First-principles data

Within PBEsol, MgAl$_{2}$(100) (space group Cmcm) (8.3 Å film) is found to have a work function Φ of 4.1 eV.